HSE06 on r2SCAN geometries predicts that a Zn atom (bonded to 4 O; 2.13 Å from the defect) at an O vacancy (charge +2; the missing O was bonded to 1 Ga and 3 Zn; nearest metals Zn at 2.0 Å, Zn at 2.1 Å, Zn at 2.1 Å, Ga at 2.5 Å and Zn at 3.2 Å) in a-In–Ga–Zn–O with cation ratio In:Ga:Zn = 1:3:6 (remark: such values missed their lab check; a learned potential made the glass) has a quadrupole coupling C_Q of ⁶⁷Zn of -13.3 MHz.